DFT results

Formula & Space group & Method & Result \\
\hline
In4Al3P6As & R3m & PET-OMAD-S (machine-learned potential) & arithmetic mean of the Voigt and Reuss shear moduli 33.57 GPa; E_VRH 86.84 GPa; elastic tensor component C11 121.5 GPa; elastic tensor component C12 47.55 GPa; elastic tensor component C13 39.74 GPa; elastic tensor component C33 133.7 GPa \\
MoZn₃N₄ & I4̄2m & r²SCAN & lowest optical phonon frequency at Γ (imaginary shown as negative) 147.1 cm^-1 \\
RhPtSi & F4̄3m & r²SCAN & N(E) within ~0.2 eV of EF 0.317 states/eV per atom; average Fermi velocity 9.303 10⁵ m/s; directionally averaged bare plasma frequency 7.169 eV; product of resistivity and electron mean free path, averaged over directions 9.438 10⁻¹⁶ Ω m² \\
Pt₂AgSi & C2/m & GGA-PBEsol & B0 166 GPa \\